First-principles data

| Formula | Space group | Case | Theory | Remark | Result |
|---|---|---|---|---|---|
| γ-GaSe | R3m | Se vacancy, site 3a at 0 0 0.48 | DD-RSH-CAM | further charges may be stable | luminescence band width at 300 K for capture of a hole by the defect with charge -1 0.37 eV |
| In2O3(100) grown on GeAsSe(001) | - | - | r2SCAN+rVV10 | - | separation work 0.46 J/m² |
| P42/mnm TaO2(110) on P42/mnm TiO2(100) | - | - | r2SCAN+rVV10 | - | dipole potential step across the interface -1.52 eV |
| film of CsPbF3(100) on CdSiAs2(110) | - | - | r2SCAN+rVV10 with HSE06 band edges | this method missed its lab check | ΔEc (CsPbF3 relative to CdSiAs2) 0.06 eV |
| orthorhombic V2Mn | Cmcm | - | r2SCAN+SOC | - | magnetic anisotropy constant K 0.016 MJ/m³; E_MCA 0.0019 meV per magnetic atom |
| monoclinic V2Pd8Pt | C2/m | - | DFT (r2SCAN) | - | zz component of the Pt electric-field-gradient tensor in its principal axis system -1.85 ×10²¹ V/m²; asymmetry parameter of the electric field gradient at Pt 0.17 |
| monoclinic Mg2HfO4 | C2/m | Nb_Hf center, at the chemical potential limit most favorable to the defect | r2SCAN with HSE06 band edges | - | formation energy (EF = Eg/2) -0.55 eV |
| orthorhombic Ni4Pd | Immm | - | r2SCAN+SOC | - | magnetic anisotropy constant K 0.053 MJ/m³; E_MCA 0.0047 meV per magnetic atom |